Q: What does HSE06 give for Te_Al in Rh2O3(II)-type Al2O3 (1 in 16)?
A: The calculated max. energy gap near E_F is 2.395 eV, the calculated energy of the lowest unoccupied state relative to the highest occupied state is 1.870 eV, the total spin magnetic moment of the cell is 1 μ_B and the largest local spin magnetic moment μ_spin is 0.214 μ_B.
In experiments on undoped Al2O3 (α, R-3c), the band gap is 8.7 eV (single crystal).

Q: What does vdW-DF2 give for tetragonal NiPtFe2 (I-4m2) (remark: doubtful: it includes the strain energy of another functional's geometry)?
A: The formation energy per atom is -0.01 eV per atom.

Task: estimate the HISS result for Pb_Al in a sheet of AlCl3 (1 in 8).
Answer: calculated max. energy gap near E_F 4.872 eV, calculated energy of the lowest unoccupied state relative to the highest occupied state 1.122 eV, total spin magnetic moment of the cell 1 μ_B and largest local spin magnetic moment μ_spin 0.255 μ_B

Q: What does HSE06 give for O_B in orthorhombic NiB (Cmcm) (1 in 12)?
A: The average DOS within approximately ±0.4 eV of the Fermi level is 0.219 states/eV per atom.

Task: estimate the PBEsol result for N_O in orthorhombic IrCs2OCl5 (Cmcm) (1 in 4) (remark: doubtful: the moment doesn't fit the electron count, so bands are partly filled on this k-mesh).
Answer: total spin magnetic moment of the cell 6.873 μ_B and largest local spin magnetic moment μ_spin 0.776 μ_B

Q: What does PET-MAD-S 1.6 (machine-learned potential) give for orthorhombic In2Pt5 (Cccm)?
A: The formation energy per atom is -0.39 eV per atom.

Task: estimate the r2SCAN result for a vanadium-for-As substitution in cubic Cu3AsS4 (P-43m) (1 in 4) (remark: doubtful: the average over energy may be far from the value at the Fermi level itself, and can even change the other way).
Answer: average DOS within approximately ±0.4 eV of the Fermi level 0.346 states/eV per atom

Task: estimate the PET-OMat-S (machine-learned potential) result for Na_Zr in tetragonal InFe2Zr2 (P4/mbm) (1 in 12).
Answer: substitution energy 2.67 eV

Task: estimate the PBEsol result for Mg substituting for Nb (5-fold site) in γ-Nb4N3 (I4/mmm) (5% Mg).
Answer: average DOS within approximately ±0.4 eV of the Fermi level 0.408 states/eV per atom

Task: estimate the HSE06 result for orthorhombic Sn2CuPdLa (Cmme).
Answer: average DOS within approximately ±0.4 eV of the Fermi level 0.353 states/eV per atom

Q: What does r2SCAN give for As_S (next to 4 Zn) in rhombohedral Zn2HgS2Se (R3m) (1 in 8) (remark: doubtful: the moment doesn't fit the electron count, so bands are partly filled on this k-mesh)?
A: The total spin magnetic moment of the cell is 0.553 μ_B and the largest local spin magnetic moment μ_spin is 0.072 μ_B.

Q: What does MACE-MPA-0 (machine-learned potential) give for monoclinic Ru3Cu2O8 (C2/m) (remark: doubtful: it relaxed to a cell whose proportions differ from the given one's by over 8%)?
A: The Hill shear modulus is 30.95 GPa, the isotropic Young's modulus in the Voigt–Reuss–Hill (VRH) scheme is 84.72 GPa, the Poisson's ratio (Hill) is 0.369, the isotropic aggregate V_P is 4.861 km/s, the transverse acoustic velocity v_T in polycrystalline form is 2.216 km/s and the θ_D from elastic constants is 331.3 K.

Q: What does PBEsol give for trigonal AlCo4W (P-3m1)?
A: The calculated VBM–CBM gap is 0.00 eV.

Task: estimate the mTASK result for N_O (6-fold site) in tetragonal Na6S2O9 (I4/mmm) (1 in 18).
Answer: total spin magnetic moment of the cell 1 μ_B, largest local spin magnetic moment μ_spin 0.597 μ_B and median ħω of optical transitions 15.42 eV

Q: What does rMS-RPBEl give for orthorhombic CaSr2Ba3 (Cmmm)?
A: The average DOS within approximately ±0.4 eV of the Fermi level is 1.492 states/eV per atom.

Task: estimate the MACE-MPA-0 (machine-learned potential) result for Vac_Sn^0 (next to 4 Si) in monoclinic SnSi4C (Cm) (36-atom cell, from the pure elements).
Answer: formation enthalpy 0.55 eV